amorphous InGaZnO4, O atom (bonded to 3 In; 3.67 Å from the defect) at an O vacancy (charge +2; the missing O was bonded to 2 In and 1 Ga; nearest metals Ga at 2.4 Å, In at 2.5 Å, In at 2.5 Å, Ga at 3.0 Å and Zn at 3.1 Å) / DFT-r2SCAN (remark: not checked against measurements; a learned potential made the glass; without the cell's charged background, about 0.2 eV higher per unit of positive charge; with the core hole its sign may differ) / O 1s BE shift (initial state only) vs. mean O BE of the defect-free film -0.19 eV / initial-state chemical shift of the O 1s XPS binding energy from the same atom's defect-free value 0.36 eV
a-In-Zn-O (cation ratio In:Zn = 1:1), O atom (bonded to 3 In and 1 Zn; 3.42 Å from the defect) at interstitial H (charge +1; as a hydroxyl; nearest metals Zn at 2.4 Å, Zn at 2.6 Å, In at 2.6 Å, In at 2.8 Å and In at 3.0 Å) / DFT-r2SCAN (remark: not checked against measurements; a learned potential made the glass; without the cell's charged background, about 0.2 eV higher per unit of positive charge; with the core hole its sign may differ) / O 1s BE shift (initial state only) vs. mean O BE of the defect-free film 0.17 eV / initial-state chemical shift of the O 1s XPS binding energy from the same atom's defect-free value 0.11 eV
amorphous In-Ga-Zn oxide (In:Ga:Zn = 1:2:1), O atom (bonded to 2 In and 1 Ga; 2.92 Å from the defect) at an O vacancy (charge +2; the missing O was bonded to 2 In and 1 Ga; nearest metals In at 2.4 Å, Ga at 2.6 Å, Ga at 2.8 Å, In at 3.0 Å and Ga at 3.2 Å) / DFT-r2SCAN (remark: not checked against measurements; a learned potential made the glass; without the cell's charged background, about 0.2 eV higher per unit of positive charge; with the core hole its sign may differ) / O 1s BE shift (initial state only) vs. mean O BE of the defect-free film -0.10 eV / initial-state chemical shift of the O 1s XPS binding energy from the same atom's defect-free value 0.18 eV
a-In-Ga-O (cation ratio In:Ga = 1:1), O atom (bonded to 2 In and 2 Ga; 2.69 Å from the defect) at an O vacancy (charge 0; the missing O was bonded to 1 In and 3 Ga; nearest metals In at 1.5 Å, Ga at 1.6 Å, Ga at 2.7 Å, Ga at 2.7 Å and Ga at 3.1 Å) / DFT-r2SCAN (remark: not checked against measurements; a learned potential made the glass; includes a lasting rearrangement of the glass; with the core hole its sign may differ) / O 1s BE shift (initial state only) vs. mean O BE of the defect-free film 0.17 eV / initial-state chemical shift of the O 1s XPS binding energy from the same atom's defect-free value 0.07 eV
amorphous 3:1:2 indium-gallium-zinc oxide, O atom (bonded to 2 In and 1 Zn; to 3 In and 1 Zn without the defect; 1.79 Å from the defect) at an O vacancy (charge +2; the missing O was bonded to 3 In; nearest metals In at 2.1 Å, In at 2.2 Å, In at 2.6 Å, In at 2.7 Å and Zn at 3.6 Å) / DFT-r2SCAN (remark: not checked against measurements; a learned potential made the glass; without the cell's charged background, about 0.2 eV higher per unit of positive charge; with the core hole its sign may differ) / O 1s BE shift (initial state only) vs. mean O BE of the defect-free film 0.40 eV / initial-state chemical shift of the O 1s XPS binding energy from the same atom's defect-free value 0.14 eV
amorphous 2:1:1 indium-gallium-zinc oxide, O atom (bonded to 1 In and 3 Zn; 2.82 Å from the defect) at an O vacancy holding two H (charge 0; as two H on metals; the missing O was bonded to 1 In, 1 Ga and 1 Zn; nearest metals Zn at 1.5 Å, Ga at 2.0 Å, In at 2.2 Å, Ga at 2.8 Å and Zn at 3.7 Å) / DFT-r2SCAN (remark: not checked against measurements; a learned potential made the glass; with the core hole its sign may differ) / O 1s BE shift (initial state only) vs. mean O BE of the defect-free film 0.26 eV / initial-state chemical shift of the O 1s XPS binding energy from the same atom's defect-free value 0.24 eV
amorphous 3:1:1 indium-gallium-zinc oxide, O atom (of a hydroxyl; neighbours In at 2.12 Å (which has 5 O), In at 2.31 Å (6 O); H at 0.979 Å; 0.98 Å from the defect) at interstitial H (charge +1; as a hydroxyl; nearest metals In at 2.5 Å, Ga at 2.6 Å, In at 2.7 Å, In at 2.7 Å and In at 2.8 Å) / DFT-r2SCAN (remark: not checked against measurements; a learned potential made the glass; without the cell's charged background, about 0.2 eV higher per unit of positive charge; with the core hole its sign may differ) / O 1s BE shift (initial state only) vs. mean O BE of the defect-free film 0.91 eV / initial-state chemical shift of the O 1s XPS binding energy from the same atom's defect-free value 1.39 eV
a-In-Zn-O (cation ratio In:Zn = 1:3), O atom (bonded to 1 In and 3 Zn; 3.05 Å from the defect) at an O vacancy (charge +2; the missing O was bonded to 1 In and 3 Zn; nearest metals Zn at 1.9 Å, In at 2.6 Å, Zn at 2.7 Å, Zn at 2.7 Å and Zn at 3.1 Å) / DFT-r2SCAN (remark: not checked against measurements; a learned potential made the glass; without the cell's charged background, about 0.2 eV higher per unit of positive charge; with the core hole its sign may differ) / O 1s BE shift (initial state only) vs. mean O BE of the defect-free film 0.70 eV / initial-state chemical shift of the O 1s XPS binding energy from the same atom's defect-free value 0.26 eV
glassy Ga2O3, O atom (bonded to 3 Ga; 3.51 Å from the defect) at interstitial H (charge +1; as a hydroxyl; nearest metals Ga at 2.5 Å, Ga at 2.6 Å, Ga at 2.9 Å, Ga at 3.0 Å and Ga at 3.3 Å) / DFT-r2SCAN (remark: not checked against measurements; a learned potential made the glass; without the cell's charged background, about 0.2 eV higher per unit of positive charge; with the core hole its sign may differ) / O 1s BE shift (initial state only) vs. mean O BE of the defect-free film -0.36 eV / initial-state chemical shift of the O 1s XPS binding energy from the same atom's defect-free value 0.20 eV